Q: What does r2SCAN give for the complex formed by an Al atom occupying a Ga lattice site and a native N interstitial (Al_Ga–N_i) in wurtzite GaN (charge 0, C1 symmetry, local vibrational mode: the 2nd highest of 6, shared by the defect's Al and N)?
A: The Δω_harm (¹⁴N → ¹⁵N at the defect N) is -17.0 cm⁻¹ and the harmonic mode shift Δν on ¹⁵N labelling of one ¹⁴N site 1.37 Å away from the defect N is -2.6 cm⁻¹.